Cl-dosed clean W(110), 7.1 Cl atoms/nm², one impact of a neutral 25 eV Ar atom, incident along the normal, aimed at a point 0.1 Å from the highest atom, which is Cl, on a line that passes 0.08 Å from Cl 1.9 Å above the top and 1.30 Å from W 0.1 Å below the top, slab at 0 K, depths below the host's highest atom, negative above it by r²SCAN molecular dynamics (remark: one trajectory, not a mean) → distance from the projectile to its nearest atom (at 1.2 fs) 3.67 Å, distance from the projectile to its nearest atom (at 7.1 fs) 3.02 Å, distance from the projectile to its nearest atom (at 13.1 fs) 2.38 Å, distance from the projectile to its nearest atom (at 19.4 fs) 1.80 Å, distance from the projectile to its nearest atom (at 24.2 fs) 1.61 Å, distance from the projectile to its nearest atom (at 36 fs) 2.23 Å
amorphous SiO2 surface with 4.1 fluorine atoms per square nanometer, etch step (*O)3SiF + H2O(g) → (*O)2SiF(OH) + *OH (H2O breaking the Si-O back bond), Si site with initial bond lengths Si-F 1.56 Å and Si-O 1.61, 1.62, 1.64 Å, breaking the 1.62 Å bond, 1.45 nm² cell by RPBE//r²SCAN+rVV10 (remark: r2SCAN+rVV10 missed its lab check on barriers; one patch of a glass that a learned potential made; one site of one small amorphous model; the surface is metastable, as it has a lower form) → activation barrier (from the adsorbed state) 0.95 eV, transition-state energy (relative to the separated reactants) 1.20 eV, reverse barrier 2.05 eV, overall barrier (largest rise from any state to a later one) 1.20 eV
gaseous W(C5H4tBu)2Cl2, from the crystal with space group P21, hypothetical packing copied from the Mo analogue by r²SCAN on geometries relaxed in each spin → energy of the S = 1 state relative to the S = 0 state 82 kJ/mol
the reaction Ru(EtCp)2* + H* → Ru(EtCp)* + EtCpH* on Ru(10-15) precovered with 11.8 H per nm², 1.69 nm² cell, EtCpH: 1-ethylcyclopentadiene by rev-vdW-DF2 (remark: this method missed its lab check on clean surfaces' barriers; an adsorbate's ring lies on the surface, and has nearly left its metal; an adsorbed state may be short-lived; the barrier may be too low, as DFT didn't follow the whole path; DFT didn't follow the whole path) → activation barrier from the separately adsorbed reactants 1.08 eV
reaction SiH3N(CH3)2* → N(CH3)2* + SiH3* on Si-terminated IrSi(011) (axes b < a < c) precovered with 3.8 N(CH3)2 per nm², slab area 1.57 × 10⁻¹⁴ cm² per cell by harmonic transition-state theory on optB88-vdW//rev-vdW-DF2 (remark: the same calculation in rev-vdW-DF2 missed its lab check on clean surfaces' barriers; the layer rearranges into a higher form than its reference, and a lower one may exist; any barrier to entering the layer is left out; only an estimate, as no saddle converged; may be too fast, as any rise to the separated fragments isn't counted) → log10 of the reaction probability per collision from the gas (300 °C, if the layer doesn't block it) -5.1
dimerized Si(100) (2×1) with a monolayer of F, one on each dimer atom, O atom (in C5H2F6O2; bonded to H and C; donating an H bond to O) of reacted hexafluoroacetylacetone (enol) (inserted into a surface Si-Si bond), coverage 0.85 × 10¹⁴ cm⁻² by HSE06 ΔSCF on r²SCAN+rVV10 geometries (remark: not checked against measurements; other products may be lower) → core-level O 1s binding-energy shift (relative to O bonded to H and C in gaseous Hhfac) -1.16 eV
tetragonal GeO2, Au at the Ge position, μ_tot(q = +1) = 0 μB, μ_tot(q = 0) = 1 μB, q = 0 in a metastable atomic configuration by HSE06 hybrid DFT (remark: such values missed their lab check) → relaxation energy (charge +1, from the geometry of charge 0) 1.14 eV, Huang Rhys factor (charge +1, from the geometry of charge 0) 16, effective phonon energy (charge +1, along the +1/0 configuration coordinate) 64 meV, relaxation energy (charge 0, from the geometry of charge +1) 1.11 eV, Huang Rhys factor (charge 0, from the geometry of charge +1) 17, effective phonon energy (charge 0, along the +1/0 configuration coordinate) 59 meV
amorphous gallium-zinc oxide (5:1 Ga:Zn), Zn atom (bonded to 5 O; to 4 O without the defect; 2.55 Å from the defect) at interstitial H (charge +1; as a hydroxyl; nearest metals Ga at 2.4 Å, Zn at 2.5 Å, Zn at 2.5 Å, Ga at 2.6 Å and Ga at 2.8 Å) by r2SCAN meta-GGA (remark: not checked against measurements; a learned potential made the glass; without the cell's charged background, about 0.2 eV higher per unit of positive charge; with the core hole its sign may differ) → initial-state Zn 1s binding-energy shift (relative to its element's mean in the defect-free film) 0.46 eV, initial-state Zn 1s binding-energy shift (relative to the same atom without the defect) 0.39 eV
NbSi2 (P6222, no. 180), Sb at the Si position by optB86b-vdW on r²SCAN geometries (remark: not checked against measurements) → solution energy (against bulk Sb and bulk Si) 1.45 eV
bare anatase TiO2(101), I atom (bonded to Hf, and to Ti of the surface; one of 3 alike) of intact adsorbed HfI4, coverage 0.86 per nm² by HSE06 ΔSCF on r²SCAN+rVV10 geometries (remark: not checked against measurements) → core-level I 3d5/2 binding-energy shift (relative to I bonded to Hf in gaseous HfI4) -1.90 eV
HF-induced Si–Si bond scission in the silicon model cluster SiH2(SiH3)–SiH3 in the aqueous phase, 1 additional explicit water molecule(s), etchant 1 mol/L, associative pathway by ωB97M-V/SMD//B3LYP-D4 (remark: this method missed its lab check; a structure keeps a stray imaginary mode) → Gibbs energy of the intermediate relative to the separated reactants (adduct, 25 °C) 135.4 kJ/mol
gas-phase dissociative ionization e⁻ + InMe2(SiCl3) → InMe(SiCl3)⁺ + CH3 + 2 e⁻ by CCSD(T)//ωB97X-D3(BJ) (remark: not checked against measurements) → thermochemical threshold energy at 0 K 9.02 eV
hexafluoroacetylacetone (enol) adsorbed on bare β-Si3N4(0001), undissociated, 0.67 molecules/nm² by r²SCAN+rVV10 (remark: not checked against measurements; the surface is metastable, as it has a lower form; at best metastable, as a reacted form is lower in r2SCAN+rVV10) → adsorption energy (negative if bound) -5.95 eV
clean m-HfO2(001), surface Hf atom (bonded to 5 O, and to C of the adsorbate; 0.8 Å below the adsorbate-free surface's top heavy atom) beside intact adsorbed SiMe4, coverage 0.95 × 10¹⁴ cm⁻² by HSE06 ΔSCF on r²SCAN+rVV10 geometries (remark: its lab check passed, but had no case like this; the surface is metastable, as it has a lower form; less sure for a transition metal in a compound) → core-level Hf 4f7/2 binding-energy shift (relative to the substrate's own line) 0.14 eV
protolytic elimination of HCl from SnCl2 + CH3SH to form Sn(CH3S)Cl in the gas phase by ωB97X-D3(BJ) → activation entropy at 298 K and 1 bar (from separated reactants, singlet path) -163.1 J/(mol K), zero-point contribution to the activation enthalpy (from separated reactants, singlet path) -2.2 kJ/mol
fluorinated β-Ga2O3(010) with 11.6×10¹⁴ F/cm², ligand transfer F* + B(NMe2)3 → NMe2* + BF(NMe2)2, which hands NMe2 to a top Ga atom (originally bonded to 3 F and 2 O), periodic surface cell, 1.37 nm² in area by HSE06-D3(BJ)//r²SCAN+rVV10 (remark: r2SCAN+rVV10 missed its lab check on barriers; a lower path may exist; the surface is metastable, as it has a lower form) → activation barrier (from the adsorbed state) 0.83 eV, transition-state energy (relative to the separated reactants) -0.39 eV, reverse barrier (from the adsorbed products) 1.36 eV
V_O–N complex near the a-Al2O3/a-In3GaZn2O8 interface, z = 0.4 Å into amorphous Al2O3, with z = 0 at interface 2 by HSE06 hybrid DFT (remark: one site in one model; includes a wider rearrangement of the stack; an unsure charge correction; this method missed its lab check) → transition level above valence band of amorphous In3GaZn2O8 (+5/+4) 1.19 eV
wurtzite BeO, vacancy on the Be sublattice, spin state with total moment 1 μB for defect charge -1 and 0 μB for defect charge -2 by HSE06 hybrid DFT (remark: such values missed their lab check) → emission width at 0 K (electron capture at charge -1) 0.93 eV
Ti2CN (I41/amd), Na migration by the vacancy mechanism, an ordered alloy, on Ti's site, paired with a vacancy of Ti by PBEsol on r²SCAN geometries (remark: not checked against measurements) → solute-vacancy binding energy (positive if they attract) -0.08 eV
Al (Fm-3m, no. 225), Zr randomly substituted for Al, N_defects/N_sites = 2.9/100 by LDA on PBEsol geometries → density of states at the Fermi level 0.42 states/(eV atom)
BCl3 adsorbed on bare α-Al2O3(1-102), coverage 0.82 per nm², intact by r²SCAN+rVV10 → shortest bond from adsorbate Cl to surface Al 2.36 Å, shortest bond from adsorbate B to surface O 1.42 Å, largest change in B-Cl bond length on adsorption 0.211 Å
amorphous In-Ga-Zn-O (In:Ga:Zn = 4:1:1), Zn atom (bonded to 4 O; 3.41 Å from the defect) at an O vacancy holding two H (charge 0; as two H on metals; the missing O was bonded to 4 In; nearest metals In at 2.1 Å, In at 2.2 Å, In at 2.3 Å, In at 2.4 Å and Ga at 3.2 Å) by HSE06 on r²SCAN geometries (remark: such values missed their lab check; a learned potential made the glass; the sign means little, as η is near 1) → quadrupole coupling C_Q of ⁶⁷Zn 13.0 MHz
A-La2O3, Al at the La position neighboring a vacancy on the O sublattice, net charge 0, at the O lattice position having 4 La atoms 2.37 to 2.45 Å away by r2SCAN meta-GGA → Bader charge of La (one atom 3.8 Å from the defect's centre) 2.09 e, Bader charge of La (mean over 2 atoms 3.9 Å from the defect's centre) 2.08 e, Bader charge of O (one atom 4.4 Å from the defect's centre) -1.41 e, Bader charge of La (mean over 2 atoms 5.6 Å from the defect's centre) 2.08 e
Y at the Σ5 (210)[001] symmetric tilt grain boundary in bcc Mo, one solute atom per 0.89 nm² by RPBE (remark: only its sign in r2SCAN was checked against measurements) → Rice-Wang change in the work of separation per solute atom (negative if embrittling) (solute left where the cleavage finds it) -0.85 eV